Relaxed structures from a DFT study of these cases:
- a Si vacancy with added 3 H near the interface of SiO2 on the polar faces of 4H-SiC
- a Si vacancy near the interface of SiO2 on the polar faces of 4H-SiC

They can include metastable forms and reference structures, such as a clean host or a free molecule. Learned potentials proposed many of the starting structures, and made any amorphous part.

A periodic cell (C91H11O63Si119, charge +1, net moment 2 μB), relaxed in r2SCAN:
284
Lattice="11.0972 0 0 -0.4268 11.089 0 -0.8096 0.6209 25.9901" pbc="T T T"
C 4.045 4.619 0.498
C 4.916 1.617 0.638
C 3.156 7.61 0.628
C 7.941 1.025 0.73
C 1.868 2.365 0.749
C 0.954 5.284 0.72
C 6.142 6.847 0.696
C 8.259 9.011 0.696
C 2.3 10.543 0.747
C 10.832 0.096 0.752
C 9.994 3.035 0.773
C 7.014 3.873 0.771
C 9.164 6.05 0.809
C 0.166 8.272 0.794
C 5.286 9.799 0.773
Si 3.607 2.881 1.225
Si 2.736 5.836 1.165
Si 6.577 2.159 1.343
Si 5.721 5.114 1.291
Si 7.836 7.305 1.348
Si 4.862 8.069 1.33
Si 1.877 8.802 1.337
Si 7.014 10.305 1.264
Si 1.441 0.645 1.369
Si 0.587 3.562 1.375
Si 8.718 4.3 1.384
Si -0.244 6.569 1.427
Si 9.966 9.483 1.37
Si 4.015 11.025 1.353
Si 9.613 1.349 1.486
C 2.729 5.826 3.119
C 6.572 2.135 3.23
C 3.598 2.882 3.154
C 5.707 5.095 3.19
C 7.855 7.303 3.229
C 4.857 8.056 3.212
C 1.883 8.79 3.225
C 7.012 10.295 3.185
C 4.013 11.02 3.233
C 1.447 0.652 3.251
C 9.58 1.372 3.322
C 0.597 3.592 3.254
C 8.714 4.339 3.257
C -0.244 6.555 3.281
C 9.979 9.505 3.252
Si 3.162 1.162 3.848
Si 5.287 3.371 3.835
Si 2.318 4.109 3.812
Si 7.416 5.578 3.849
Si 4.426 6.325 3.817
Si 1.474 7.056 3.844
Si 6.57 8.555 3.831
Si 6.148 0.412 3.854
Si 0.188 1.879 3.912
Si 8.276 2.616 3.883
Si 10.423 4.827 3.885
Si 9.56 7.788 3.882
Si 3.584 9.291 3.858
Si 0.596 10.011 3.873
Si 8.704 10.735 3.891
C 6.144 0.401 5.749
C 5.287 3.366 5.738
C 2.317 4.109 5.727
C 7.417 5.58 5.743
C 4.428 6.327 5.723
C 1.468 7.058 5.743
C 6.565 8.55 5.732
C 3.158 1.158 5.754
C 0.176 1.882 5.789
C 8.272 2.616 5.766
C 10.418 4.834 5.766
C 9.56 7.792 5.767
C 3.582 9.289 5.755
C 0.595 10.015 5.769
C 8.699 10.74 5.774
Si 1.455 0.654 6.397
Si 9.554 1.38 6.38
Si 6.559 2.123 6.371
Si 3.587 2.878 6.38
Si 0.614 3.613 6.375
Si 8.702 4.346 6.369
Si 5.704 5.096 6.356
Si 2.737 5.828 6.373
Si -0.242 6.563 6.368
Si 7.839 7.312 6.36
Si 4.859 8.051 6.366
Si 1.881 8.784 6.382
Si 9.983 9.517 6.394
Si 6.99 10.262 6.39
Si 4.01 11.011 6.383
C 8.703 4.344 8.25
C 5.698 5.099 8.244
C -0.242 6.568 8.249
C 7.834 7.319 8.238
C 1.45 0.657 8.294
C 9.55 1.378 8.257
C 6.552 2.115 8.257
C 3.584 2.873 8.286
C 0.616 3.614 8.26
C 2.73 5.826 8.274
C 4.858 8.05 8.264
C 1.876 8.787 8.276
C 9.98 9.522 8.285
C 6.986 10.266 8.285
C 4.004 11.009 8.285
Si 10.009 3.094 8.848
Si 6.964 3.846 8.837
Si 9.131 6.102 8.832
Si 7.844 0.906 8.907
Si 4.854 1.64 8.934
Si 1.882 2.388 8.921
Si 4.006 4.598 8.915
Si 1.025 5.334 8.906
Si 6.138 6.819 8.891
Si 3.156 7.552 8.905
Si 0.167 8.288 8.898
Si 8.264 9.029 8.907
Si 5.278 9.772 8.916
Si 2.302 10.511 8.913
Si -0.694 11.252 8.905
C 10.021 3.082 10.717
C 6.953 3.839 10.692
C 9.124 6.109 10.684
C 7.844 0.915 10.817
C 1.877 2.395 10.84
C 4.006 4.599 10.831
C 1.022 5.33 10.826
C 6.134 6.819 10.79
C 3.151 7.554 10.804
C 0.158 8.284 10.798
C 8.259 9.03 10.809
C 5.273 9.775 10.82
C 2.293 10.515 10.813
C -0.7 11.261 10.811
C 4.849 1.64 10.871
Si 8.699 4.345 11.108
Si 1.44 0.663 11.41
Si 9.545 1.411 11.442
Si 0.573 3.611 11.447
Si 5.742 5.086 11.393
Si -0.293 6.544 11.39
Si 7.831 7.295 11.439
Si 1.867 8.784 11.413
Si 9.972 9.527 11.39
Si 6.978 10.259 11.443
Si 6.575 2.155 11.451
Si 3.574 2.891 11.499
Si 2.737 5.838 11.456
Si 4.869 8.051 11.458
Si 3.994 10.988 11.477
C 8.713 4.303 12.836
C 1.436 0.668 13.301
C 5.789 5.066 13.278
C -0.298 6.518 13.315
C 7.927 7.182 13.306
C 4.732 8.011 13.314
C 1.838 8.793 13.3
C 9.978 9.54 13.287
C 7.006 10.434 13.28
C 6.58 2.176 13.392
C 0.538 3.616 13.43
C 2.757 5.845 13.379
C 3.976 10.98 13.411
C 9.549 1.43 13.455
C 3.551 2.91 13.481
Si 7.606 5.421 13.809
Si 9.543 7.792 13.761
Si 0.174 1.873 13.929
Si 8.313 2.86 13.894
Si 10.157 4.775 13.86
Si 4.558 6.306 13.926
Si 1.406 7.064 13.89
Si 0.583 10.024 13.874
Si 8.675 10.744 13.928
Si 6.121 0.425 13.97
Si 3.136 1.143 13.966
Si 5.319 3.412 13.973
Si 2.227 4.187 14.049
Si 3.538 9.214 14.026
H 6.739 8.265 15.109
C 8.691 4.382 15.164
H 1.201 7.17 15.349
O 9.594 7.931 15.549
O 6.026 0.438 15.594
O 2.908 1.01 15.615
O 5.493 3.623 15.611
O 4.791 6.177 15.566
O 0.614 10.156 15.555
O 8.7 10.484 15.586
O 0.374 1.601 15.728
O 1.973 4.459 15.677
O 3.299 8.962 15.661
H -0.612 7.921 15.942
O 7.045 8.37 16.029
Si 1.554 0.438 16.264
H 8.668 4.426 16.251
Si 8.469 9.053 16.274
H -0.347 1.763 16.448
Si 5.188 4.924 16.526
Si 6.243 0.763 17.136
Si 2.404 5.13 17.095
O 2.438 6.75 17.09
Si 3.092 8.241 17.107
O 7.536 1.746 17.266
O 3.882 4.58 17.426
O 6.276 5.274 17.669
O 4.942 1.509 17.759
O 10.085 1.738 17.821
O 4.549 8.197 17.789
O 8.956 8.985 17.787
O 6.119 10.433 17.87
O 1.172 11.466 17.867
O 2.073 9.086 18.063
O 1.491 4.578 18.317
Si 8.595 2.197 18.381
H -0.304 1.922 18.461
O 8.688 3.799 18.555
Si 5.605 9.084 18.618
O 8.984 6.499 18.716
Si 8.441 8.005 18.992
O 6.835 8.112 19.006
Si 1.482 10.275 18.987
Si 4.566 2.235 19.166
O 2.988 2.596 19.261
Si 5.872 5.067 19.265
O 5.483 3.51 19.465
Si 8.692 5.111 19.518
Si 1.888 3.709 19.642
O 8.23 1.41 19.738
H 4.822 5.973 19.718
O 0.061 9.995 19.69
O 4.884 9.565 19.966
O 0.495 2.988 20.127
O 7.217 5.288 20.148
O 2.52 10.638 20.181
O 4.958 1.162 20.296
O 9.053 8.569 20.357
O 9.804 4.876 20.654
Si 4.078 10.754 20.68
O 2.426 4.641 20.866
Si -0.993 9.676 20.886
Si 8.669 1.152 21.284
Si -0.519 3.598 21.287
O 9.27 10.987 21.33
O 9.514 2.474 21.698
O 1.035 6.679 21.752
O -0.205 9.02 22.125
O 7.334 0.927 22.176
Si 1.655 5.239 22.178
O 4.531 10.647 22.224
O 0.432 4.176 22.472
Si 0.193 7.607 22.787
Si 5.621 11.518 23.073
O 9.953 6.772 23.198
O 2.533 5.499 23.499
O 5.209 1.567 23.813
O 8.82 4.439 24.083
O 1.143 7.864 24.068
O 4.092 3.685 24.215
O 9.73 2.009 24.296
O 5.072 5.976 24.306
O 3.926 8.169 24.266
O 6.66 8.239 24.27
O 2.355 10.088 24.317
O 8.704 10.351 24.323
O 6.17 10.654 24.301
O -0.016 11.238 24.318
O 2.617 1.558 24.351
Si 9.566 5.857 24.473
Si 3.674 5.162 24.612
Si 4.063 2.19 24.746
Si 5.31 7.499 24.82
Si 2.434 8.542 24.775
Si 7.31 9.653 24.836
Si 1.483 11.302 24.896
Si 9.617 11.611 24.882
Si 8.776 3.105 25.039
O 7.42 2.129 25.319
O -0.115 5.646 25.28
O 8.52 6.743 25.346
H 0.976 2.997 25.643
H 6.236 4.482 25.667
H -0.665 8.848 25.689
H 4.443 10.428 25.67

A periodic cell (C91H11O63Si119, charge +1, net moment 2 μB), relaxed in r2SCAN:
284
Lattice="11.0972 0 0 -0.4268 11.089 0 -0.8096 0.6209 25.9901" pbc="T T T"
C 4.07 4.616 0.492
C 4.944 1.609 0.608
C 3.176 7.622 0.634
C 7.953 1.038 0.723
C 1.881 2.374 0.745
C 0.969 5.295 0.716
C 6.156 6.855 0.699
C 8.271 9.026 0.69
C 2.313 10.554 0.743
C 10.846 0.108 0.752
C 10.004 3.047 0.768
C 7.029 3.884 0.778
C 9.178 6.062 0.812
C 0.179 8.284 0.795
C 5.304 9.804 0.77
Si 3.629 2.878 1.206
Si 2.755 5.843 1.152
Si 6.59 2.167 1.338
Si 5.737 5.122 1.293
Si 7.849 7.319 1.347
Si 4.878 8.078 1.333
Si 1.892 8.813 1.335
Si 7.028 10.317 1.26
Si 4.032 11.032 1.344
Si 1.454 0.655 1.367
Si 0.599 3.572 1.368
Si 8.731 4.313 1.386
Si -0.229 6.58 1.427
Si 9.977 9.496 1.367
Si 9.626 1.361 1.48
C 3.611 2.889 3.145
C 2.741 5.837 3.114
C 6.581 2.147 3.229
C 5.717 5.108 3.194
C 7.865 7.317 3.232
C 4.869 8.069 3.216
C 1.892 8.802 3.226
C 7.022 10.309 3.184
C 4.024 11.031 3.229
C 1.456 0.664 3.251
C 9.588 1.385 3.319
C 0.605 3.604 3.251
C 8.724 4.353 3.261
C -0.234 6.568 3.283
C 9.987 9.518 3.252
Si 3.172 1.173 3.843
Si 5.296 3.381 3.833
Si 2.329 4.119 3.804
Si 4.435 6.337 3.816
Si 1.484 7.068 3.841
Si 6.58 8.569 3.832
Si 6.157 0.425 3.852
Si 0.196 1.893 3.91
Si 8.284 2.629 3.882
Si 10.433 4.841 3.885
Si 7.426 5.592 3.85
Si 9.57 7.802 3.883
Si 3.593 9.304 3.856
Si 0.604 10.023 3.872
Si 8.713 10.749 3.89
C 5.292 3.379 5.739
C 2.322 4.123 5.726
C 7.423 5.596 5.747
C 4.433 6.343 5.726
C 1.473 7.073 5.743
C 6.571 8.566 5.736
C 6.149 0.416 5.751
C 3.162 1.172 5.754
C 0.179 1.899 5.791
C 8.277 2.631 5.768
C 10.423 4.85 5.77
C 9.565 7.808 5.771
C 3.585 9.304 5.755
C 0.598 10.03 5.772
C 8.704 10.756 5.776
Si 1.458 0.669 6.397
Si 9.558 1.396 6.384
Si 6.565 2.137 6.372
Si 3.59 2.893 6.377
Si 0.618 3.63 6.377
Si 8.707 4.36 6.37
Si 5.708 5.11 6.354
Si 2.74 5.843 6.373
Si -0.236 6.58 6.37
Si 7.845 7.33 6.363
Si 4.862 8.068 6.364
Si 1.882 8.799 6.382
Si 9.987 9.533 6.399
Si 6.995 10.279 6.392
Si 4.014 11.027 6.382
C 5.699 5.114 8.244
C 7.835 7.339 8.246
C 1.447 0.675 8.296
C 9.55 1.395 8.266
C 6.556 2.132 8.264
C 3.584 2.892 8.286
C 0.615 3.636 8.267
C 8.704 4.359 8.256
C 2.728 5.845 8.278
C -0.24 6.588 8.255
C 4.855 8.071 8.264
C 1.871 8.803 8.279
C 9.978 9.54 8.293
C 6.989 10.287 8.29
C 4.005 11.026 8.285
Si 6.964 3.864 8.839
Si 9.135 6.117 8.831
Si 7.847 0.922 8.923
Si 4.855 1.659 8.928
Si 1.879 2.407 8.921
Si 10.011 3.109 8.858
Si 4.003 4.617 8.911
Si 1.023 5.356 8.919
Si 6.132 6.837 8.881
Si 3.151 7.572 8.905
Si 0.161 8.308 8.911
Si 8.262 9.055 8.918
Si 5.285 9.793 8.916
Si 2.299 10.527 8.908
Si -0.697 11.268 8.915
C 10.021 3.097 10.731
C 6.95 3.859 10.702
C 9.127 6.121 10.683
C 7.845 0.925 10.844
C 1.87 2.416 10.837
C 4 4.623 10.832
C 6.12 6.838 10.779
C 3.142 7.578 10.808
C 0.143 8.307 10.817
C 8.249 9.054 10.829
C 5.278 9.799 10.822
C 2.286 10.532 10.804
C -0.709 11.274 10.826
C 4.848 1.662 10.866
C 1.015 5.358 10.851
Si 8.7 4.361 11.116
Si 1.432 0.68 11.406
Si 6.576 2.17 11.448
Si 5.734 5.108 11.382
Si -0.307 6.575 11.43
Si 7.827 7.305 11.393
Si 4.862 8.079 11.441
Si 1.851 8.807 11.42
Si 9.958 9.546 11.431
Si 3.987 11.004 11.446
Si 9.55 1.428 11.471
Si 3.564 2.912 11.48
Si 0.571 3.633 11.469
Si 2.732 5.865 11.465
Si 6.972 10.274 11.51
C 8.717 4.309 12.845
C 7.963 7.125 13.225
C 1.429 0.684 13.278
C 5.776 5.091 13.287
C 4.728 8.056 13.301
C 1.812 8.818 13.303
C 9.947 9.57 13.341
C 6.572 2.199 13.412
C 0.539 3.646 13.44
C 2.763 5.878 13.415
C -0.338 6.559 13.357
C 6.978 10.385 13.378
C 3.97 10.999 13.371
C 9.566 1.453 13.522
C 3.538 2.931 13.457
Si 7.605 5.412 13.816
Si 6.11 0.435 13.891
Si 3.115 1.157 13.895
Si 8.326 2.875 13.915
Si 5.292 3.431 13.941
Si 10.156 4.805 13.879
Si 4.563 6.355 13.865
Si 1.374 7.099 13.93
Si 9.483 7.836 13.904
Si 0.564 10.055 13.907
Si 8.646 10.774 13.94
Si 0.219 1.899 14.021
Si 3.508 9.235 13.999
Si 2.222 4.206 14.059
C 8.672 4.402 15.174
H 1.214 7.192 15.379
O 9.259 7.963 15.523
O 5.675 0.607 15.647
O 3.052 0.951 15.571
O 5.43 3.654 15.587
O 5.025 6.269 15.638
O 3.304 8.993 15.638
O 0.637 10.235 15.563
H 4.663 0.658 15.713
O 0.553 1.703 15.687
O 2.037 4.45 15.697
O 8.628 10.532 15.737
Si 1.598 0.53 16.244
H 5.124 7.114 16.193
H 8.649 4.46 16.258
H 8.926 11.253 16.384
Si 8.387 8.94 16.451
Si 5.255 4.86 16.613
O 6.849 8.606 16.651
H 10.49 1.831 16.987
O 2.483 6.751 17.049
Si 2.41 5.138 17.119
Si 3.115 8.254 17.094
Si 6.187 0.93 17.247
O 7.354 2.028 17.282
O 9.798 1.362 17.488
O 3.917 4.644 17.458
O 4.664 8.073 17.56
O 6.366 5.187 17.712
O 4.824 1.592 17.787
O 6.248 10.634 17.817
O 1.305 11.488 17.84
O 9.133 9.001 17.878
O 2.162 9.084 18.08
Si 5.911 9.015 18.201
Si 8.634 2.187 18.291
O 1.53 4.57 18.346
O 8.98 3.755 18.484
O 9.073 6.473 18.714
Si 1.58 10.309 18.976
Si 8.588 7.996 19.051
O 6.981 8.148 19.119
Si 4.555 2.236 19.27
Si 5.984 5.032 19.339
O 2.994 2.584 19.373
O 5.454 3.527 19.548
Si 8.858 5.061 19.476
O 4.95 9.54 19.52
O 8.291 1.429 19.668
Si 1.89 3.707 19.694
O 0.176 10.04 19.713
H 5.022 6.035 19.776
O 7.381 5.12 20.13
O 2.659 10.623 20.139
O 0.539 2.964 20.191
O 5.091 1.104 20.261
O 9.249 8.488 20.421
Si 4.273 10.618 20.472
O 9.919 4.88 20.662
O 2.436 4.67 20.89
Si -0.881 9.692 20.894
Si 8.714 1.148 21.223
Si -0.473 3.578 21.322
O 9.31 10.979 21.274
O 9.525 2.473 21.693
O 1.061 6.686 21.798
O 4.766 10.444 22.015
O 7.383 0.923 22.12
Si 1.667 5.239 22.212
O -0.102 9.082 22.171
O 0.455 4.169 22.525
Si 0.226 7.639 22.81
Si 5.657 11.441 22.956
O 9.969 6.821 23.212
O 2.569 5.461 23.525
O 5.124 1.441 23.656
O 8.829 4.462 24.077
O 1.17 7.863 24.105
O 4.215 3.671 24.212
O 9.722 2.021 24.301
O 5.103 5.988 24.305
O 3.949 8.187 24.271
O 6.679 8.248 24.276
O 2.376 10.11 24.317
O 8.728 10.356 24.326
O 6.199 10.671 24.258
O -0.003 11.264 24.315
O 2.613 1.594 24.354
Si 9.579 5.881 24.468
Si 3.73 5.136 24.611
Si 4.105 2.156 24.687
Si 5.329 7.511 24.822
Si 2.459 8.562 24.782
Si 7.324 9.669 24.824
Si 1.496 11.323 24.888
Si 9.627 11.625 24.879
Si 8.769 3.125 25.03
O 7.394 2.165 25.308
O -0.107 5.653 25.278
O 8.532 6.756 25.351
H 0.984 3.003 25.639
H 6.252 4.496 25.674
H -0.653 8.859 25.69
H 4.466 10.434 25.666

A periodic cell (C91H11O63Si119, charge +1, net moment 2 μB), relaxed in r2SCAN:
284
Lattice="11.0972 0 0 -0.4268 11.089 0 -0.8096 0.6209 25.9901" pbc="T T T"
C 4.068 4.612 0.489
C 4.939 1.605 0.605
C 3.175 7.617 0.629
C 7.951 1.033 0.718
C 1.878 2.369 0.742
C 0.967 5.29 0.712
C 6.154 6.85 0.696
C 8.268 9.02 0.688
C 2.311 10.548 0.741
C 10.844 0.101 0.75
C 10.001 3.042 0.765
C 7.026 3.879 0.774
C 9.177 6.057 0.806
C 0.177 8.278 0.792
C 5.301 9.8 0.767
Si 2.753 5.838 1.148
Si 3.626 2.875 1.202
Si 6.587 2.161 1.332
Si 5.734 5.117 1.289
Si 7.848 7.313 1.342
Si 4.876 8.073 1.328
Si 1.889 8.807 1.33
Si 7.026 10.312 1.255
Si 4.029 11.027 1.34
Si 1.452 0.649 1.363
Si 0.596 3.567 1.363
Si 8.729 4.307 1.38
Si -0.231 6.574 1.422
Si 9.975 9.49 1.364
Si 9.624 1.355 1.475
C 3.609 2.883 3.142
C 2.738 5.831 3.111
C 1.453 0.658 3.247
C 6.578 2.141 3.224
C 0.603 3.599 3.247
C 5.715 5.102 3.19
C 7.863 7.311 3.228
C 4.867 8.063 3.213
C 1.89 8.796 3.222
C 9.985 9.512 3.249
C 7.02 10.303 3.181
C 4.021 11.025 3.225
C 9.586 1.379 3.315
C 8.722 4.347 3.256
C -0.235 6.562 3.279
Si 6.155 0.419 3.846
Si 3.169 1.168 3.838
Si 5.294 3.376 3.827
Si 2.326 4.113 3.8
Si 7.424 5.586 3.845
Si 4.433 6.331 3.812
Si 1.482 7.061 3.836
Si 6.578 8.563 3.827
Si 0.194 1.886 3.905
Si 8.282 2.623 3.876
Si 10.431 4.835 3.88
Si 9.567 7.795 3.878
Si 3.591 9.298 3.851
Si 0.602 10.017 3.867
Si 8.711 10.742 3.885
C 6.147 0.41 5.746
C 3.16 1.165 5.75
C 5.29 3.373 5.734
C 2.32 4.117 5.721
C 7.421 5.589 5.743
C 4.43 6.335 5.721
C 1.47 7.066 5.739
C 6.569 8.559 5.732
C 0.177 1.892 5.786
C 8.275 2.624 5.763
C 10.421 4.843 5.765
C 9.563 7.8 5.767
C 3.583 9.297 5.751
C 0.596 10.023 5.768
C 8.702 10.748 5.772
Si 5.706 5.104 6.349
Si 1.455 0.662 6.391
Si 9.556 1.389 6.377
Si 6.563 2.131 6.364
Si 3.588 2.886 6.37
Si 0.616 3.623 6.372
Si 8.705 4.354 6.365
Si 2.737 5.836 6.369
Si -0.238 6.572 6.365
Si 7.842 7.322 6.358
Si 4.86 8.061 6.358
Si 1.881 8.791 6.378
Si 9.985 9.525 6.393
Si 6.993 10.271 6.386
Si 4.012 11.019 6.375
C 5.696 5.109 8.24
C 7.833 7.33 8.243
C 1.444 0.667 8.292
C 9.549 1.387 8.259
C 6.554 2.126 8.255
C 3.582 2.884 8.28
C 0.614 3.628 8.262
C 8.703 4.352 8.251
C 2.725 5.837 8.275
C -0.242 6.579 8.251
C 4.853 8.062 8.258
C 1.87 8.794 8.277
C 9.977 9.531 8.288
C 6.986 10.278 8.286
C 4.003 11.019 8.279
Si 6.963 3.858 8.831
Si 9.133 6.109 8.828
Si 7.846 0.916 8.909
Si 4.853 1.653 8.917
Si 1.876 2.399 8.914
Si 10.01 3.101 8.852
Si 4.001 4.61 8.905
Si 1.021 5.347 8.916
Si 6.129 6.831 8.881
Si 3.152 7.562 8.905
Si 0.159 8.298 8.905
Si 8.262 9.044 8.91
Si 5.278 9.781 8.908
Si 2.297 10.52 8.9
Si -0.7 11.259 8.911
C 10.019 3.086 10.725
C 6.95 3.854 10.693
C 9.126 6.113 10.68
C 7.844 0.926 10.829
C 1.869 2.408 10.832
C 3.999 4.615 10.825
C 1.012 5.348 10.849
C 6.118 6.833 10.78
C 3.15 7.569 10.807
C 0.141 8.296 10.812
C 8.248 9.045 10.823
C 5.27 9.788 10.816
C 2.285 10.523 10.8
C -0.711 11.263 10.821
C 4.846 1.659 10.857
Si 8.7 4.351 11.111
Si 1.429 0.673 11.396
Si 6.574 2.17 11.435
Si 5.733 5.102 11.376
Si -0.311 6.564 11.43
Si 7.826 7.295 11.393
Si 1.852 8.79 11.399
Si 9.958 9.535 11.433
Si 3.987 11.004 11.428
Si 9.548 1.418 11.473
Si 3.563 2.908 11.473
Si 0.567 3.622 11.465
Si 2.731 5.855 11.461
Si 4.866 8.07 11.479
Si 6.968 10.275 11.454
C 8.716 4.298 12.839
C 7.971 7.114 13.224
C 1.426 0.675 13.272
C 5.774 5.09 13.275
C 4.809 8.065 13.348
C 1.819 8.804 13.292
C 9.952 9.552 13.339
C 6.99 10.469 13.313
C 6.569 2.204 13.393
C 3.539 2.925 13.45
C 0.532 3.624 13.441
C 2.761 5.858 13.412
C -0.34 6.545 13.36
C 3.964 11.001 13.374
C 9.551 1.432 13.493
Si 7.605 5.402 13.811
Si 4.564 6.368 13.846
Si 6.095 0.467 13.896
Si 3.106 1.164 13.897
Si 8.33 2.863 13.911
Si 5.293 3.438 13.932
Si 10.152 4.79 13.879
Si 1.375 7.072 13.917
Si 9.484 7.822 13.938
Si 3.547 9.211 13.875
Si 0.563 10.045 13.863
Si 0.192 1.874 14.008
Si 8.664 10.751 14.02
Si 2.215 4.191 14.053
C 8.671 4.387 15.169
H 1.235 7.175 15.372
O 9.249 7.936 15.547
O 0.8 10.18 15.549
O 3.044 0.997 15.579
O 5.455 3.648 15.576
O 5.018 6.243 15.636
O 8.582 10.486 15.645
O 5.73 0.63 15.651
O 0.497 1.627 15.673
O 2.025 4.426 15.694
O 3.07 9.013 15.716
H 2.126 9.408 15.69
H 4.733 0.721 15.75
H 5.204 7.094 16.136
Si 1.598 0.552 16.255
H 8.648 4.439 16.254
Si 8.4 9.036 16.412
Si 5.263 4.84 16.618
O 6.856 8.64 16.661
H 10.487 1.795 17.055
Si 2.407 5.066 17.132
O 2.478 6.692 17.109
Si 6.323 0.979 17.246
O 7.572 1.976 17.213
Si 3.098 8.169 17.253
O 3.919 4.59 17.446
O 4.671 8.107 17.512
O 6.35 5.192 17.73
O 4.994 1.732 17.772
O 6.251 10.664 17.849
O 1.365 11.447 17.832
O 10.107 1.558 17.913
O 9.136 9.044 17.858
O 2.119 9.019 18.174
Si 5.95 9.038 18.175
Si 8.73 2.233 18.362
O 1.532 4.508 18.356
O 8.872 3.84 18.52
O 9.105 6.521 18.729
Si 8.602 8.045 19.026
Si 1.578 10.316 19.024
O 6.989 8.167 19.116
Si 4.625 2.278 19.276
O 3.046 2.58 19.376
Si 5.986 5.088 19.37
Si 8.844 5.129 19.51
O 4.933 9.521 19.491
O 5.473 3.584 19.641
O 8.232 1.504 19.718
Si 1.916 3.676 19.72
H 4.99 6.084 19.751
O 0.174 10.096 19.753
O 5.129 1.097 20.224
O 7.369 5.255 20.172
O 2.679 10.633 20.156
O 0.573 2.954 20.251
O 9.237 8.539 20.412
Si 4.302 10.619 20.454
O 9.928 4.898 20.67
O 2.451 4.679 20.893
Si -0.904 9.732 20.913
Si 8.701 1.193 21.247
Si -0.464 3.601 21.34
O 9.293 11.019 21.298
O 9.53 2.507 21.722
O 1.072 6.711 21.789
O 4.795 10.45 21.998
O 7.384 0.962 22.164
Si 1.676 5.262 22.208
O -0.124 9.097 22.181
O 0.46 4.206 22.541
Si 0.22 7.652 22.803
Si 5.659 11.447 22.965
O 9.972 6.819 23.206
O 2.579 5.489 23.521
O 5.107 1.43 23.662
O 8.829 4.46 24.077
O 1.162 7.872 24.102
O 4.198 3.668 24.205
O 9.727 2.018 24.305
O 5.11 5.98 24.308
O 3.947 8.178 24.268
O 6.679 8.243 24.273
O 2.383 10.11 24.317
O 8.722 10.353 24.324
O 6.188 10.664 24.265
O -0.007 11.25 24.316
O 2.598 1.594 24.355
Si 9.583 5.878 24.461
Si 3.73 5.137 24.607
Si 4.091 2.154 24.686
Si 5.329 7.505 24.818
Si 2.458 8.559 24.777
Si 7.319 9.665 24.822
Si 1.492 11.317 24.886
Si 9.625 11.619 24.876
Si 8.769 3.121 25.026
O 7.394 2.16 25.303
O -0.104 5.649 25.275
O 8.537 6.755 25.347
H 0.981 2.998 25.637
H 6.25 4.491 25.67
H -0.655 8.854 25.687
H 4.463 10.43 25.664
